| Compound | Space group | System | Functional | Remark | Result |
|---|---|---|---|---|---|
| rhombohedral Ge₅Si | R3 | neutral silicon vacancy (V_Si) (site 1 of 2), 24-atom host supercell | PBE | - | calculated gap between the highest occupied and lowest unoccupied levels 0.000 eV |
| SrMg2FeH8 | P-3m1 | neutral Fe-on-Mg antisite, 36-atom cell | HSE06 | - | calculated gap between the highest occupied and lowest unoccupied levels 3.086 eV; net spin magnetic moment per cell 4 μ_B; highest spin magnetic moment among all atomic sites 3.552 μ_B |
| trigonal Hg₃STe₂ | P3m1 | neutral mercury antisite on the sulfur site (Hg_S), 24-atom host supercell | MS2 | - | calculated gap between the highest occupied and lowest unoccupied levels 0.106 eV |
| monoclinic Sc₅Al₂N₇ | C2/m | carbon substituting for nitrogen (C_N) (site 3 of 4), with 7.14% carbon | revPBE | - | calculated gap between the highest occupied and lowest unoccupied levels 0.000 eV |
| trigonal Ge₃Si | P3m1 | indium substituting for germanium (In_Ge) (site 5 of 6), substitution level 1/24 | SCAN | - | calculated gap between the highest occupied and lowest unoccupied levels 0.000 eV |
| trigonal SnSi₂CGe₂ | P3m1 | boron substituting for silicon (B_Si) (next to 1 C), with 25% boron and -2% equibiaxial strain parallel to (0001) in the ordered crystal's frame | r²SCAN0 | - | calculated gap between the highest occupied and lowest unoccupied levels 0.000 eV |
| WMoSe2Te2 | P3m1 | neutral Se-on-Mo antisite, 24-atom cell | LDA | doubtful: the moment doesn't fit the electron count, so bands are partly filled on this k-mesh | calculated gap between the highest occupied and lowest unoccupied levels 0.000 eV |
| tetragonal In₇As₆Sb | I4̄m2 | neutral interstitial copper (Cuᵢ), 28-atom host supercell | PBEsol | - | calculated gap between the highest occupied and lowest unoccupied levels 0.000 eV |
| orthorhombic K₄Ta₂Sb₂O₁₁N | Amm2 | near configuration | B3LYP | - | calculated gap between the highest occupied and lowest unoccupied levels 1.649 eV; net spin magnetic moment per cell 2 μ_B; highest spin magnetic moment among all atomic sites 0.799 μ_B |
| trigonal WMoS₃Se | P3m1 | neutral sulfur vacancy (V_S) (site 3 of 6), 36-atom host supercell | HSE06@PBE | - | calculated gap between the highest occupied and lowest unoccupied levels 0.633 eV |
| trigonal In₂Ga₃AlN₆ | P3m1 | neutral nitrogen vacancy (V_N) (site 3 of 6), 48-atom host supercell | HSE06 | - | calculated gap between the highest occupied and lowest unoccupied levels 0.000 eV |
| CdSbS2Br | C2/m | Si substituting for Sb, 25% Si | HSE06@PBE | - | calculated gap between the highest occupied and lowest unoccupied levels 0.988 eV; net spin magnetic moment per cell 1 μ_B; highest spin magnetic moment among all atomic sites 0.239 μ_B |
| monoclinic Sn₃GeTe₄ | Cm | arsenic substituting for tellurium (As_Te) (site 2 of 3), biaxially strained by +1.2% in the (101̄0) plane ({211} in cubic notation), 6.25% replaced by arsenic | PBEsol | - | calculated gap between the highest occupied and lowest unoccupied levels 0.000 eV |
| hexagonal MoSTe | P6₃mc | nitrogen substituting for sulfur (N_S), with 12.5% nitrogen | PBE+D3(BJ) | - | calculated gap between the highest occupied and lowest unoccupied levels 0.000 eV |
| tetragonal KMnBi | P4/nmm | neutral manganese vacancy (V_Mn), 24-atom host supercell | PBEsol | doubtful: the moment doesn't fit the electron count, so bands are partly filled on this k-mesh | calculated gap between the highest occupied and lowest unoccupied levels 0.000 eV |
| triclinic BiSbSeTe₂ | P1 | neutral antimony antisite on the bismuth site (Sb_Bi) (next to 4 Se and 2 Te), 30-atom host supercell | PBEsol | - | calculated gap between the highest occupied and lowest unoccupied levels 0.088 eV |
| trigonal In₂AsSb | P3m1 | neutral antimony vacancy (V_Sb), 36-atom supercell at +1% (0001) epitaxial strain | PBE | - | calculated gap between the highest occupied and lowest unoccupied levels 0.000 eV |
| cubic In₄SbP₃ | P4̄3m | neutral phosphorus antisite on the antimony site (P_Sb), 32-atom host supercell | PBE | - | calculated gap between the highest occupied and lowest unoccupied levels 0.087 eV |
| hexagonal PbSi₂C₃ | P6₃mc | neutral lead vacancy (V_Pb), 36-atom host supercell | BLYP | doubtful: the moment doesn't fit the electron count, so bands are partly filled on this k-mesh | calculated gap between the highest occupied and lowest unoccupied levels 0.000 eV |
| tetragonal Ga₂SbP | P4̄m2 | - | PBEsol | - | calculated gap between the highest occupied and lowest unoccupied levels 0.092 eV |
| trigonal GeSi₃ | P3m1 | neutral germanium vacancy (V_Ge) (site 1 of 3), 48-atom host supercell | HSE06 | doubtful: the moment doesn't fit the electron count, so bands are partly filled on this k-mesh | calculated gap between the highest occupied and lowest unoccupied levels 0.000 eV; net spin magnetic moment per cell 1 μ_B; highest spin magnetic moment among all atomic sites 0.169 μ_B |
| Sn3GeO8 | Immm | neutral Sn vacancy (site 2 of 2), 24-atom cell | PBE0 | - | calculated gap between the highest occupied and lowest unoccupied levels 1.948 eV; net spin magnetic moment per cell 4 μ_B; highest spin magnetic moment among all atomic sites 0.727 μ_B |
| rhombohedral CdPtF₆ | R3̄ | neutral cadmium antisite on the platinum site (Cd_Pt), 32-atom host supercell | r2SCAN | - | calculated gap between the highest occupied and lowest unoccupied levels 0.000 eV |
| monoclinic InGa₅P₃As₃ | Pm | germanium substituting for phosphorus (Ge_P) (site 2 of 3), substitution level 1/6 | PBE | - | calculated gap between the highest occupied and lowest unoccupied levels 0.000 eV |
| trigonal HgTe | P3m1 | antimony substituting for tellurium (Sb_Te), substitution level 1/18 | PBEsol | - | calculated gap between the highest occupied and lowest unoccupied levels 0.000 eV |
| trigonal CdZnS₂ | P3m1 | antimony substituting for cadmium (Sb_Cd), with 11.1% antimony | HSEsol | - | calculated gap between the highest occupied and lowest unoccupied levels 0.000 eV; highest spin magnetic moment among all atomic sites 0.021 μ_B |
| spinel CdIn₂O₄ | Fd3̄m | neutral oxygen vacancy (V_O), 28-atom host supercell | PBE | - | calculated gap between the highest occupied and lowest unoccupied levels 0.113 eV |
| hexagonal WSe₂ | P6₃/mmc | neutral tungsten vacancy (V_W), 24-atom supercell at -4.5% (0001) epitaxial strain | PBE0 | doubtful: the result may have an error that comes from the set-up or the analysis | calculated gap between the highest occupied and lowest unoccupied levels 0.000 eV |
| monoclinic Mo₄S₃Se₂Te₃ | Cm | phosphorus substituting for selenium (P_Se) (site 1 of 2), with 25% phosphorus | PBE+D3(BJ) | - | calculated gap between the highest occupied and lowest unoccupied levels 0.000 eV |
| tetragonal WO₃ | P4/mmm | neutral tungsten vacancy (V_W), 32-atom supercell at -1% (001) epitaxial strain | PBEsol | doubtful: the moment doesn't fit the electron count, so bands are partly filled on this k-mesh | calculated gap between the highest occupied and lowest unoccupied levels 0.000 eV |
| rhombohedral In₂Ga₂Se₃Te | R3m | - | PBE+D3 | - | calculated gap between the highest occupied and lowest unoccupied levels 0.073 eV |
| YSc4N5 | R-3m | Si substituting for N (site 1 of 3), 1 in 15 | PBEsol | - | calculated gap between the highest occupied and lowest unoccupied levels 0.000 eV |